First-principles data

Formula; Space group; System; Theory; Remark; Result
α-cristobalite SiO2(101) with 4.9 single silanols per nm²; -; band of the bend of OH bonded to Hf and Si (one mode per cell) at the reacting site after the step O-SiMe3* + HfCl4 → O-HfCl3* + SiMe3Cl (earlier: SiMe3(NMe2) binds at O-H and loses NMe2 as HNMe2), 1.6 nm² cell; r2SCAN+rVV10; "such values missed their lab check in r2SCAN+rVV10; the product may have lower forms"; "vibrational frequency in the harmonic approximation 1141 1/cm; harmonic frequency with H replaced by D 871 1/cm"
H/Si(100)-(2×1) at 1 ML coverage (one H on each dimerized Si); -; band of the C-H stretch of CH bonded to two C and Ru (4 modes per cell) at the reacting site after the step Si-H* + Ru(EtCp)(dmpd) → Si-Ru(EtCp)* + Hdmpd (dmpd = 2,4-dimethylpentadienyl), 1.2 nm² per periodic cell; rev-vdW-DF2; the product may have lower forms; intensity-weighted centroid of the harmonic frequencies 3131 1/cm
β-Si3N4(0001) (NH2: 6.0 nm⁻², NH: 6.0 nm⁻²); -; "band of the symmetric Si-N stretch of NH bonded to two Si (mixed with the symmetric Si-O stretch of O bonded to C and Si; one mode per cell) at the reacting site after the step N-H* + SiPh(OMe)3 → N-SiPh(OMe)2* + MeOH, 1.5 nm² per periodic cell"; r2SCAN+rVV10; "such values missed their lab check in r2SCAN+rVV10; the product may have lower forms"; vibrational frequency in the harmonic approximation 798 1/cm
uncovered (110) face of tungsten; -; band of the C-O stretch of O bonded to C and W (one mode per cell) at the reacting site after the step Mo(CO)6 → Mo(CO)5* + CO*, 1.1 nm² per periodic cell; rev-vdW-DF2; "such values missed their lab check in r2SCAN+rVV10; the product may have lower forms"; vibrational frequency in the harmonic approximation 1173 1/cm
bixbyite In2O3; Ia-3; Ga on In's site next to N on O's site, charge +2, C1 symmetry, local vibrational mode: the 2nd highest of 2, mainly a stretch of Ga-N; r²SCAN; "its lab check passed, but had no case like this; may lie within the host's longitudinal optical band"; vibrational frequency in the harmonic approximation 635 1/cm
bare amorphous InGaZnO4; -; "loss peak (mostly the symmetric C-H stretch of CH3 bonded to Al; the lower in wavenumber of 2 such) in the infrared difference spectrum (after less before, reacting groups only, field normal to the surface, 20 cm-1 line width) of the step AlMe2* → AlMe* + Me* (earlier: AlMe3 monomer dissociates at its bond to Me), 1.2 nm² cell"; r2SCAN+rVV10; "such values missed their lab check in r2SCAN+rVV10; one small patch, and a learned potential made the glass; the product may have lower forms"; vibrational frequency in the harmonic approximation 2945 1/cm
Ru(0001), with a quarter layer of O in hcp hollows (2×2); -; "band of the umbrella of CH3 bonded to N (mixed with the antisymmetric deformation of CH3 bonded to N; one mode per cell) at the reacting site after the step SiMe3(NMe2) → SiMe3* + NMe2*, 1.0 nm² cell"; r2SCAN+rVV10; "such values missed their lab check in r2SCAN+rVV10; the product may have lower forms"; "vibrational frequency in the harmonic approximation 1418 1/cm; harmonic frequency with H replaced by D 1024 1/cm"
aminated monoclinic HfO2(001) bearing 3.8 μ-NH2 and 3.8 μ-OH per nm²; -; "band of the bend of OH bonded to two Hf (the lower in wavenumber of 2 such; 3 modes per cell) at the reacting site before the step N-H* + HfCl4 → N-HfCl3* + HCl, 1.1 nm² per periodic cell"; r2SCAN+rVV10; such values missed their lab check in r2SCAN+rVV10; "intensity-weighted centroid of the harmonic frequencies 847 1/cm; harmonic frequency with H replaced by D 618 1/cm"
uncovered (110) face of molybdenum; -; "band of the bend of CH bonded to two C and Co (mixed with the C-C stretch of CH bonded to two C and Co; the highest in wavenumber of 6 such; 2 modes per cell) at the reacting site after the step CoCp(CO)2 → Co(C5H5)(CO)* + CO*, 1.1 nm² per periodic cell"; rev-vdW-DF2; "such values missed their lab check in r2SCAN+rVV10; the product may have lower forms"; intensity-weighted centroid of the harmonic frequencies 1394 1/cm
hydroxylated α-Al2O3(0001) (15.3 bridging OH/nm²); -; band of the torsion of OH bonded to Hf (one mode per cell) at the reacting site before the step O-H* + O-Hf(OH)3* → (O)2Hf(OH)2* + H2O (earlier: HfCl4 binds at O-H and loses Cl as HCl, then H2O replaces the grafted group's Cl with OH, releasing HCl (three times)), 1.4 nm² per periodic cell; GGA-PBEsol; "such values missed their lab check in r2SCAN+rVV10; less sure, as it couples to atoms that were held"; vibrational frequency in the harmonic approximation 332 1/cm